Within r²SCAN+rVV10, one N2 molecule in H-free amorphous silicon oxycarbide with 9 at.% C (Si₄₂C₁₀O₆₄ model) (at the migration bottleneck of one glass model, inside a ring with 9 Si and 9 O members, centred 2.44 Å from the nearest atom before gas insertion, tightest contact 2.56 Å from guest N to host O) (remark: not checked against measurements; the glass is a bond-switching model; for the intact gas, which may also react with the glass) is found to have an activation energy of permeability (peak of the lowest-barrier path across the glass, gas-phase reference) of 0.31 eV, a migration barrier from the lowest-energy site to the highest saddle point on the most favorable path through the glass of 0.60 eV and a ΔE_ZPE for the barrier to permeation of 0.05 eV.
Within B2GP-PLYP-D3(BJ)//ωB97X-D3(BJ), the gas-phase dissociative electron attachment e⁻ + SiMe3(dmp) → SiMe2(dmp) + CH3⁻ (dmp: 3-dimethylaminopropyl) (remark: not checked against measurements) is found to have a 0 K thermochemical threshold energy of 3.86 eV.
Within PBE0-D3(BJ), the gas-phase reaction GeMe3(nPr) → GeHMe3 + propene (remark: not checked against measurements) is found to have a reaction enthalpy change, ΔH_rxn (298 K) of 115.0 kJ/mol and a reaction entropy change at 298 K, 1 bar of 161 J/(mol K).
aqueous-phase P–F bond scission of [PH(O)₂-F]⁻ by OH⁻ (3 additional explicit water molecules, 1 M etchant, direct pathway without adduct formation) was studied in LC-ωPBE-D3(BJ)/SMD//B3LYP-D4 (remark: this method missed its lab check; continuum solvation is poor at so high a charge), where its reactant-complex free energy at 25 °C, referenced to the free reactants equals 34.7 kJ/mol, its G(TS) − G(separated reactants) at 25 °C for forming P-O and breaking P-F equals 87.2 kJ/mol and its G(product complex) − G(separated reactants) at 25 °C equals -39.3 kJ/mol.
Within PBEsol on HSE06 geometries, the model's 3 O atoms bonded to two Al in the amorphous Al2O3 in a stack of amorphous ZrO₂/amorphous Al₂O₃ heterostructure (remark: atoms' shifts narrowly missed their lab check; one small model of the interface; includes this model's interface dipole) is found to have an average initial-state O 1s core-level shift relative to the mean binding energy inside the amorphous ZrO₂ of -0.89 eV, a minimum initial-state O 1s core-level shift relative to the mean line inside the amorphous ZrO₂ of -1.21 eV and a highest O 1s core-level BE shift excluding final-state effects, referenced to the mean line inside the amorphous ZrO₂ of -0.63 eV.
Within HSE06, Cu replacing Ti in anatase (TiO₂) (charge -2, spin 1/2, about C2v symmetry, nucleus: O with 2 Ti at 1.85 to 1.92 Å and 1 Cu at 1.98 Å, 1.98 Å from the atom with the most spin, mean of 2 alike) is found to have a principal component of A(¹⁷O) with the smallest absolute value of -31.3 MHz, a principal component of A(¹⁷O) with the second-largest magnitude of -31.8 MHz, a ¹⁷O A-tensor eigenvalue of largest magnitude of -51.2 MHz and a core contribution to the ¹⁷O Fermi contact term of 4.63 MHz.
the reaction CHCO* → CHC* + O* on Cu(111) was studied in RPBE//rev-vdW-DF2 (remark: not checked against measurements), where its energy of reaction with all species adsorbed separately equals 1.40 eV.
an isolated system of one neutral xenon atom and one neutral thallium atom (lowest state found, E(AB) − E(A) − E(B)) was studied in scalar-relativistic MP2 (remark: not checked against measurements; lacks spin-orbit coupling, which matters here), where its E_int at R = 1.2 Å equals 164.8 eV, its E_int at R = 1.3 Å equals 110.8 eV, its E_int at R = 1.4 Å equals 75.82 eV, its E_int at R = 1.5 Å equals 52.68 eV, its E_int at R = 1.6 Å equals 37.05 eV and its E_int at R = 1.8 Å equals 18.81 eV.